Sr3GeO5 in I4cm / r2SCAN meta-GGA / total magnetic moment per atom 0.00 Bohr magnetons per atom
KZnGaAs2 in P3m1 / r2SCAN meta-GGA / total magnetic moment per atom 0.00 Bohr magnetons per atom
NaScO2 in I41/amd / HSE06 hybrid DFT / total magnetic moment per atom 0.00 Bohr magnetons per atom
GdMgPd in P-62m / DFT (PBE) / total magnetic moment per atom 0.00 Bohr magnetons per atom
cesium hexafluoroosmate(IV) in P-3m1 / r2SCAN meta-GGA (remark: the magnetic order is undecided) / total magnetic moment per atom 0.00 Bohr magnetons per atom
CsPbO(CO3) in P-6 / r2SCAN meta-GGA / total magnetic moment per atom 0.00 Bohr magnetons per atom
NaClF2 in R-3m / DFT (PBE) / total magnetic moment per atom 0.00 Bohr magnetons per atom
LiF5 in R3m / DFT (PBE) / total magnetic moment per atom 0.00 Bohr magnetons per atom
CaBe2Ge2-type SrPt2As2 / DFT (PBE) / total magnetic moment per atom 0.00 Bohr magnetons per atom
Nb3NiB4 in Pmmm / DFT (PBE) / total magnetic moment per atom 0.00 Bohr magnetons per atom
TiCl3 in P63/m / DFT (PBE) / total magnetic moment per atom 0.00 Bohr magnetons per atom
BaSc2OF6 in Pm / r2SCAN meta-GGA / total magnetic moment per atom 0.00 Bohr magnetons per atom
MnO2 in Fd-3m / r2SCAN meta-GGA / total magnetic moment per atom 0.00 Bohr magnetons per atom
Li2SnBr6 in R-3 / r²SCAN+rVV10 / total magnetic moment per atom 0.00 Bohr magnetons per atom
Li4CrCl6F in F-43m / r²SCAN+U / total magnetic moment per atom 0.00 Bohr magnetons per atom
Li5Y2Al3Si4 in Immm / DFT (PBE) / total magnetic moment per atom 0.00 Bohr magnetons per atom
PH2Cl in Cmc21 / r²SCAN+D4 / total magnetic moment per atom 0.00 Bohr magnetons per atom
Dy2CoIrO6 in P21/c / r2SCAN meta-GGA (remark: 4f moments left out) / total magnetic moment per atom 0.00 Bohr magnetons per atom
Nb5C3Te4 in P-3m1 / DFT (PBE) / total magnetic moment per atom 0.00 Bohr magnetons per atom
U2Ni2Sn in P4/mbm / r2SCAN meta-GGA / total magnetic moment per atom 0.00 Bohr magnetons per atom
NaTlTe2 in I4/mcm / r²SCAN+rVV10 / total magnetic moment per atom 0.00 Bohr magnetons per atom
LaRhSiH in P4/nmm / r2SCAN meta-GGA / total magnetic moment per atom 0.00 Bohr magnetons per atom
LiAgMnS2 in Fdd2 / r2SCAN meta-GGA / total magnetic moment per atom 0.00 Bohr magnetons per atom
Ba3SiTeS4 in I4/mcm / HSEsol / total magnetic moment per atom 0.00 Bohr magnetons per atom